First-principles data

crystal & system & method & remark & segregation energy of Dy from the film's middle, negative if favorable [eV per Dy] \\
\hline
free-standing (101) slab of tetragonal (P42/nmc) Hf0.5Zr0.5O2 with 6 cation layers & indexed on a 3.6 × 3.6 × 5.2 Å cell, Hf and Zr in alternate planes, bare, doped with 2 Dy for Hf and 1 O vacancy per 45 Å² cell, dopants in the second cation layer & LDA on r²SCAN+rVV10 geometries & the same calculation in r2SCAN+rVV10 missed its lab check; the doped film is only metastable with the dopants in the middle; includes a rearrangement of a face with the dopants in the middle & -0.503 \\